Computed values

At the r2SCAN+rVV10 level, triclinic C13H18N4S (space group No. 2) shows a hole mass mh at 13 degrees from [1−11] of 11 m₀ and a hole effective mass at 26 degrees from the direction perpendicular to the bc plane of 32 m₀.